Computed values

| crystal | space group | system | theory | remark | result |
|---|---|---|---|---|---|
| SrCuIn3 | I4mm | - | MS-PBEl | - | calculated bandgap energy 0.0 eV |
| silver aluminium diselenide | P4̄m2 | - | DFT (PBEsol) | - | frequency of the lowest Γ-point optical mode (negative values denote imaginary frequencies) 44.41 1/cm; Tr(κL)/3 at 300 K 1.808 W m⁻¹ K⁻¹; basal-plane (⊥ c) lattice thermal conductivity at T = 300 K 2.050 W m⁻¹ K⁻¹; lattice thermal conductivity (κxx + κyy + κzz)/3 at 300 K with one isotope per element 1.817 W m⁻¹ K⁻¹ |
| LiMg₃Zn₆Al₂ | R3m | - | HSE06 hybrid DFT | - | formation energy per atom -0.1 eV per atom |
| SnSi₄Ge₂C | Pm | biaxially strained by +2% in the (001) plane, cell otherwise fixed | PET-OMAD-S (machine-learned potential) | without LO-TO splitting | ω_max(Γ) 710 1/cm |
| Zn2Mg2SeTe3 | R3m | - | PET-OMat-S (machine-learned potential) | - | cell volume per atom 30 Å3/atom |
| ScAu₄Sn | P6/mmm | - | PET-OMat-S (machine-learned potential) | - | elastic stiffness c44 7.74 GPa; Poisson's ratio (Voigt–Reuss–Hill average) 0.461; polycrystalline longitudinal sound velocity 2.789 km s⁻¹; transverse sound velocity vt of the polycrystalline aggregate 0.752 km s⁻¹; θD from the mean sound velocity 94.13 K |
| Ba₂SrAs₂ | P3̄m1 | - | MACE-MPA-0 (machine-learned potential) | - | formation energy per atom -1.0 eV per atom |
| LaCoNiB₂ | I4̄m2 | - | DFT (PBEsol) | - | basal-plane ρλ 17.51 10⁻¹⁶ Ω m²; c-axis resistivity–mean free path product 9.901 10⁻¹⁶ Ω m²; Poisson's ratio (Voigt–Reuss–Hill average) 0.255; polycrystalline longitudinal sound velocity 5.969 km s⁻¹; transverse sound velocity vt of the polycrystalline aggregate 3.424 km s⁻¹; θD from the mean sound velocity 483.8 K |
| In₂Ga₃As₂Sb₃ | R3m | biaxially strained by -1% in the (101̄0) plane | r2SCAN meta-GGA | - | strain along the (101̄0) plane normal 0.753 % |
| W₂ZnO₄ | Fd3̄m | biaxially strained by -0.75% in the (111) plane | DFT (PBEsol) | - | frequency of the lowest Γ-point optical mode (negative values denote imaginary frequencies) -347.3 1/cm |
| Mn3Ni2 | Immm | - | PET-OMat-S (machine-learned potential) | - | Hill shear modulus 79.27 GPa; Young's modulus (Voigt–Reuss–Hill average) 204.0 GPa; Poisson's ratio (Voigt–Reuss–Hill average) 0.287; polycrystalline longitudinal sound velocity 5.572 km s⁻¹; transverse sound velocity vt of the polycrystalline aggregate 3.045 km s⁻¹; θD from the mean sound velocity 455.1 K |
| Rb₂LiAlF₆ | P3̄m1 | biaxially strained by -3% in the (112̄0) plane, cell otherwise fixed | DFT-LDA | - | calculated bandgap energy 7.0 eV |
| niobium gallium carbide MAX phase | - | biaxially strained by +1.5% in the (0001) plane, cell otherwise fixed | r2SCAN meta-GGA | - | frequency of the lowest Γ-point optical mode (negative values denote imaginary frequencies) 79.63 1/cm |
| ZrNbO₄F | P222₁ | - | r2SCAN meta-GGA | doubtful | conduction-band effective mass 1.75 m_0 |
| Mo₃In | P4/mmm | - | DFT (PBEsol) | without LO-TO splitting | ω_max(Γ) 269 1/cm |
| Cs₃Au₂I | Immm | cell parameters taken from Cs₃Au₂Br | HSE06 hybrid DFT | - | calculated bandgap energy 3.2 eV |
| AgInBr₄ | I4̄ | pressurized to 3 GPa | r2SCAN meta-GGA | without LO-TO splitting | ω_max(Γ) 234 1/cm |
| AgSn2 | Fm-3m | +1.6% biaxial strain in the (111) plane, other dimensions held | HSE06 hybrid DFT | without LO-TO splitting | ω_max(Γ) 110 1/cm |
| Zr3MnO | Pm-3m | - | HSE06 hybrid DFT | - | frequency of the lowest Γ-point optical mode (negative values denote imaginary frequencies) 160.3 1/cm |
| Li₂MgZnN₂ | R3m | - | r²SCAN+D4 | - | direction-averaged hole mass mh (harmonic mean) 0.520 m_0 |
| RhPdCuAl | F4̄3m | biaxially strained by +3% in the (111) plane | HSE06 hybrid DFT | - | calculated bandgap energy 0.0 eV |
| BaSr₂Hf₃O₉ | P4/mmm | - | mBEEF | doubtful | direction-averaged hole mass mh (harmonic mean) 1.395 m_0 |
| NbNiGe | P6̄2m | - | LAK | - | electronic DOS in a window of about ±0.2 eV centered on the Fermi energy 0.751 states/eV per atom; energy relative to the P4/nmm phase 29.01 meV atom⁻¹ |
| Y3ScAs3S | Amm2 | - | HSE06 hybrid DFT | - | calculated bandgap energy 0.0 eV |